Computed values

compound  method  remark  result
RuO2 on Ge(001)  r²SCAN with HSE06 band edges  this method failed a lab check: a barrier's change between two nitrides or other such compounds on Si or Ge  Schottky barrier to the conduction band 0.244 eV; Schottky barrier to the valence band 0.409 eV
ScPt(110) [Pm-3m]/Li3NbO4(110) [I-43m] interface  r²SCAN+rVV10 with HSE06 band edges  this method failed a lab check: a barrier's change between two metals on one substrate  Schottky barrier to the conduction band 1.27 eV; Schottky barrier to the valence band 4.22 eV
amorphous P2Ti2O9 on 4H-SiC  r²SCAN with hybrid band edges  a learned potential made the glass; this method failed a lab check: barrier for electrons  electron tunneling barrier 0.989 eV
Cd(0001) in contact with tetragonal zirconia-structured HfO2(101)  r²SCAN+rVV10 with HSE06 band edges  -  Schottky barrier to the conduction band 1.93 eV
Ag3Sn(100) [Pmmn]/V2O5(001) [P21/m] interface  r²SCAN+rVV10 with HSE06 band edges  this method failed a lab check: a barrier's change between two metals on one substrate  Schottky barrier to the conduction band 0.322 eV; Schottky barrier to the valence band 2.51 eV
Ti3O(0001) [P-31c]/GaSb(110) [F-43m] interface, coincidence cell 3  r²SCAN+rVV10 with HSE06 band edges  this method failed a lab check: a barrier's change between two metals on one substrate  Schottky barrier to the conduction band 0.247 eV; Schottky barrier to the valence band 0.368 eV
Ir(001) in contact with La2O3(0001)  r²SCAN+rVV10 with HSE06 band edges  -  Schottky barrier to the conduction band 2.72 eV
TiAl contact to AlSb(001)  r²SCAN with HSE06 band edges  this method failed a lab check: a barrier's change between two contacts on one III–V crystal; this method failed a lab check: a barrier's change between two nitrides or other such compounds on Si or Ge  Schottky barrier to the conduction band 0.988 eV; Schottky barrier to the valence band 0.583 eV
CoSi contact to InGaP2(001)  r²SCAN with HSE06 band edges  this method failed a lab check: a barrier's change between two contacts on one III–V crystal; this method failed a lab check: a barrier's change between two nitrides or other such compounds on Si or Ge  Schottky barrier to the conduction band 0.822 eV; Schottky barrier to the valence band 0.911 eV
NbSi2 contact to AlGaAs2(110)  r²SCAN with HSE06 band edges  this method failed a lab check: a barrier's change between two contacts on one III–V crystal; this method failed a lab check: a barrier's change between two nitrides or other such compounds on Si or Ge  Schottky barrier to the conduction band 0.910 eV; Schottky barrier to the valence band 0.829 eV
Au on InAlP2(110)  r²SCAN with HSE06 band edges  this method failed a lab check: a barrier's change between two contacts on one III–V crystal; this method failed a lab check: a barrier's change between two nitrides or other such compounds on Si or Ge  Schottky barrier to the conduction band 1.21 eV; Schottky barrier to the valence band 1.02 eV
Fddd TiSi2(111) on Fm-3m MgO(100)  r²SCAN+rVV10 with HSE06 band edges  this method failed a lab check: a barrier's change between two metals on one substrate  Schottky barrier to the conduction band 3.38 eV; Schottky barrier to the valence band 3.31 eV
monolayer HfS2 on Pt(100)  r²SCAN+rVV10 with HSE06 band edges  the sheet didn't stay whole; this method failed a lab check: a barrier's change between two contacts, against spectra  Schottky barrier to the conduction band 0.726 eV; Schottky barrier to the valence band 1.33 eV
RuB2(110) [Pmmn]/MoO3(100) [Pnma] interface  r²SCAN+rVV10 with HSE06 band edges  this method failed a lab check: a barrier's change between two metals on one substrate  Schottky barrier to the conduction band 0.199 eV; Schottky barrier to the valence band 3.00 eV
Pd3Te2(010) [Cmcm]/ZrO2(100) [P42/nmc] interface, coincidence cell 2  r²SCAN+rVV10 with HSE06 band edges  this method failed a lab check: a barrier's change between two metals on one substrate  Schottky barrier to the conduction band 2.68 eV; Schottky barrier to the valence band 3.01 eV
Hf3Al3C5(0001) [P63/mmc]/CuInO2(11-20) [R-3m] interface  r²SCAN+rVV10 with HSE06 band edges  this method failed a lab check: a barrier's change between two metals on one substrate  Schottky barrier to the conduction band -0.00369 eV; Schottky barrier to the valence band 1.69 eV
IrO2(100) [P42/mnm]/HfO2(100) [P42/nmc] interface  r²SCAN+rVV10 with HSE06 band edges  this method failed a lab check: a barrier's change between two metals on one substrate  Schottky barrier to the conduction band 3.38 eV; Schottky barrier to the valence band 2.93 eV
Pt(001) in contact with MgGa2O4(001)  r²SCAN+rVV10 with HSE06 band edges  -  Schottky barrier to the conduction band 2.19 eV
single-layer WS2 contacted by In(101)  r²SCAN+rVV10 with HSE06 band edges  this method failed a lab check: a barrier's change between two contacts, against spectra  Schottky barrier to the conduction band 0.306 eV; Schottky barrier to the valence band 1.76 eV
Gd2BiO2(103) [I4/mmm]/MgO(100) [Fm-3m] interface  r²SCAN+rVV10 with HSE06 band edges  this method failed a lab check: a barrier's change between two metals on one substrate; 4f levels left out  Schottky barrier to the conduction band 3.07 eV; Schottky barrier to the valence band 3.62 eV
Er contact to CdZnTe2(001)  r²SCAN with HSE06 band edges  this method failed a lab check: a barrier's change between two contacts on one III–V crystal; this method failed a lab check: a barrier's change between two nitrides or other such compounds on Si or Ge; 4f levels left out  Schottky barrier to the conduction band 0.275 eV; Schottky barrier to the valence band 1.20 eV
Ni2Ge contact to Ga2AsSb(110)  r²SCAN with HSE06 band edges  this method failed a lab check: a barrier's change between two contacts on one III–V crystal; this method failed a lab check: a barrier's change between two nitrides or other such compounds on Si or Ge  Schottky barrier to the conduction band 0.0828 eV; Schottky barrier to the valence band 0.329 eV
PrB6(111) [Pm-3m]/La2O3(0001) [P-3m1] interface, coincidence cell 2  r²SCAN+rVV10 with HSE06 band edges  this method failed a lab check: a barrier's change between two metals on one substrate; 4f levels left out  Schottky barrier to the conduction band 1.76 eV; Schottky barrier to the valence band 3.51 eV
PtCoO2(11-20) [R-3m]/GaN(10-10) [P63mc] interface, coincidence cell 3  r²SCAN+rVV10 with HSE06 band edges  this method failed a lab check: a barrier's change between two metals on one substrate  Schottky barrier to the conduction band 1.64 eV; Schottky barrier to the valence band 1.56 eV
Mo(110) on YVO4(100) (zircon structure)  r²SCAN+rVV10 with HSE06 band edges  -  Schottky barrier to the conduction band 0.353 eV
monolayer MoTe2 on NiAl(110)  r²SCAN+rVV10 with HSE06 band edges  this method failed a lab check: a barrier's change between two contacts, against spectra  Schottky barrier to the conduction band 0.560 eV; Schottky barrier to the valence band 0.815 eV
V(110) in contact with tetragonal zirconia-structured ZrO2(101)  r²SCAN+rVV10 with HSE06 band edges  -  Schottky barrier to the conduction band 1.38 eV
Au(110) [Fm-3m]/PbF2(110) [Fm-3m] interface  r²SCAN+rVV10 with HSE06 band edges  this method failed a lab check: a barrier's change between two metals on one substrate  Schottky barrier to the conduction band 2.15 eV; Schottky barrier to the valence band 3.28 eV
P63/mmc Co(0001) on P63mc GaN(0001)B, fit 2  r²SCAN+rVV10 with HSE06 band edges  this method failed a lab check: a barrier's change between two metals on one substrate  Schottky barrier to the conduction band 0.916 eV; Schottky barrier to the valence band 2.28 eV
Ti(0001) [P63/mmc]/Cs2O(0001) [R-3m] interface, coincidence cell 2  r²SCAN+rVV10 with HSE06 band edges  this method failed a lab check: a barrier's change between two metals on one substrate  Schottky barrier to the conduction band 1.67 eV; Schottky barrier to the valence band 0.602 eV
TaB2(0001) [P6/mmm]/4H SiC(0001)B interface, coincidence cell 2  r²SCAN+rVV10 with HSE06 band edges  this method failed a lab check: a barrier's change between two metals on one substrate  Schottky barrier to the conduction band 0.684 eV; Schottky barrier to the valence band 2.46 eV
NbB(010) [Cmcm]/BN(110) [F-43m] interface, coincidence cell 2  r²SCAN+rVV10 with HSE06 band edges  this method failed a lab check: a barrier's change between two metals on one substrate  Schottky barrier to the conduction band 2.96 eV; Schottky barrier to the valence band 2.83 eV